Computed values

Task: estimate the r²SCAN result for Na8Al4Ta3NbO20 (P21/m).
Answer: magnetic moment 0.00 μB per atom